Simulation summary

Compound & Symmetry & System & Method & Remark & Result \\
\hline
In5AlN4Sb2 & P3m1 & - & DFT (LDA) & - & average DOS within approximately ±0.4 eV of the Fermi level 0.240 states/eV per atom \\
tetragonal Sc7BiO4Se8 & No. 107 & - & DFT-PBEsol & doubtful: the average over energy may be far from the value at the Fermi level itself, and can even change the other way & average DOS within approximately ±0.4 eV of the Fermi level 0.211 states/eV per atom \\
rhombohedral NbW2Mo3Co7 & No. 160 & -2.4% biaxial strain in the (0001) plane & DFT-PBEsol & - & average DOS within approximately ±0.4 eV of the Fermi level 1.181 states/eV per atom; spin polarization ratio near the Fermi energy -1.57 %; maximum spin magnetic moment on a single atom 0.350 μB; strain energy 28.95 meV per atom; average in-plane stress (σxx + σyy)/2 (tensile > 0) -15.45 GPa \\
monoclinic ordered Ge5Sn1.5Si0.5C & No. 8 & +3.6% uniaxial strain along [010] & DFT-r2SCAN & - & average DOS within approximately ±0.4 eV of the Fermi level 0.155 states/eV per atom; strain energy 9.316 meV per atom; longitudinal stress in uniaxial tension (+) or compression (−) 3.822 GPa \\
trigonal ordered VPtSe3.5Te0.5 & No. 156 & spins alternating (10-10) planes & HSE06+D3(BJ) & - & average DOS within approximately ±0.4 eV of the Fermi level 0.267 states/eV per atom; maximum spin magnetic moment on a single atom 1.680 μB \\
tetragonal Cs2CrClBr5 & No. 107 & spins alternating (001) planes & DFT-r2SCAN & - & average DOS within approximately ±0.4 eV of the Fermi level 1.063 states/eV per atom; maximum spin magnetic moment on a single atom 2.836 μB; total energy with respect to the ferromagnetically initialized calculation -0.68 meV per Cr atom \\
cubic Rh2AgGe & No. 221 & - & BLYP & - & average DOS within approximately ±0.4 eV of the Fermi level 0.636 states/eV per atom; configurational energy (Fm-3m ordering taken as zero) -44.35 meV per atom \\
Pd8InSn2 & C2/m & on the lattice of Au8InSn2 & HSE03 & - & average DOS within approximately ±0.4 eV of the Fermi level 0.371 states/eV per atom \\
trigonal TiNbC & No. 164 & P-3m1 order with 12% unlike pairs & SOGGA11 & - & average DOS within approximately ±0.4 eV of the Fermi level 0.783 states/eV per atom \\
triclinic Ti2TaMoC3 & No. 2 & +0.5% biaxial strain in the (010) plane & DFT-HSE06 & - & average DOS within approximately ±0.4 eV of the Fermi level 0.326 states/eV per atom; strain energy 0.800 meV per atom; average in-plane stress (σxx + σyy)/2 (tensile > 0) 2.285 GPa \\
VNiSb & P63/mmc & - & HISS & - & average DOS within approximately ±0.4 eV of the Fermi level 0.240 states/eV per atom; spin polarization ratio near the Fermi energy -10.59 %; maximum spin magnetic moment on a single atom 2.531 μB \\
orthorhombic Ta4VW & No. 47 & - & DFT-PBEsol & - & average DOS within approximately ±0.4 eV of the Fermi level 1.221 states/eV per atom \\
ZrW4Se10 & P-3m1 & - & GFN1-xTB (tight binding) & - & average DOS within approximately ±0.4 eV of the Fermi level 0.510 states/eV per atom \\
orthorhombic copper(II) tantalate & No. 65 & - & DFT-PBEsol & - & average DOS within approximately ±0.4 eV of the Fermi level 0.263 states/eV per atom; spin polarization ratio near the Fermi energy -75.39 %; maximum spin magnetic moment on a single atom 0.622 μB; configurational energy (P42/mnm ordering taken as zero) 35.92 meV per atom \\
cubic CuCr5Se8 & No. 216 & - & MVS & - & average DOS within approximately ±0.4 eV of the Fermi level 0.281 states/eV per atom; spin polarization ratio near the Fermi energy 95.20 %; maximum spin magnetic moment on a single atom 3.557 μB \\
trigonal Ti8Al4CN3 & No. 164 & -3% uniaxial strain along [1-100], other dimensions held & optB86b-vdW & - & average DOS within approximately ±0.4 eV of the Fermi level 0.438 states/eV per atom \\